{"compound": "InGaZnO4", "space_group": "R3m", "system": "-1% uniaxial strain along [0001]", "method": "r2SCAN", "remark": "doubtful", "c-axis component of the lattice thermal conductivity tensor at 300 K [W m-1 K-1]": 17.29}
{"compound": "InGa2AlO6", "space_group": "R-3", "system": "at 5 GPa", "method": "r2SCAN", "remark": "doubtful", "c-axis component of the lattice thermal conductivity tensor at 300 K [W m-1 K-1]": 7.762}
{"compound": "copper indium sulfide", "space_group": "P3m1", "method": "r2SCAN", "remark": "doubtful", "c-axis component of the lattice thermal conductivity tensor at 300 K [W m-1 K-1]": 2.527, "observed": "CuInS2 (chalcopyrite, I-42d): thermal conductivity 0.037 W/(cm K)"}
{"compound": "Cd₂Mg₂S₃Te", "space_group": "R3m", "method": "PBEsol", "remark": "doubtful: two programs disagree under PBEsol", "c-axis component of the lattice thermal conductivity tensor at 300 K [W m-1 K-1]": 1.620}
{"compound": "MgHgZn3S5", "space_group": "R3m", "method": "PBEsol", "remark": "doubtful: two programs disagree under PBEsol", "c-axis component of the lattice thermal conductivity tensor at 300 K [W m-1 K-1]": 1.126}
{"compound": "In₇PAs₅Sb", "space_group": "R3m", "method": "r2SCAN", "remark": "doubtful; metallic, and in good metals electrons carry most of the heat; the lattice part leaves out scattering by electrons, so may be too high", "c-axis component of the lattice thermal conductivity tensor at 300 K [W m-1 K-1]": 11.33}
{"compound": "hexagonal delafossite YCuO₂", "method": "r2SCAN", "remark": "doubtful", "c-axis component of the lattice thermal conductivity tensor at 300 K [W m-1 K-1]": 25.91}
{"compound": "Al₅P₄As", "space_group": "R3m", "method": "r2SCAN", "remark": "doubtful", "c-axis component of the lattice thermal conductivity tensor at 300 K [W m-1 K-1]": 32.37}